DFT results

compound & space group & system & method & remark & density of states N(E) averaged over approximately EF ± 0.2 eV [states/eV per atom] \\
\hline
Sn5Ge2Si3 & R3m & - & GGA-PBE & - & 0.104 \\
Ga2PSb & P4/mmm & - & GGA-PBE & - & 0.566 \\
In2O3 & P-4m2 & - & r2SCAN meta-GGA & doubtful & 0.084 \\
Cu3Ni & I4/mmm & -1% uniaxial strain along [100] & r2SCAN meta-GGA & doubtful: the average over energy may be far from the value at the Fermi level itself, and can even change the other way & 0.437 \\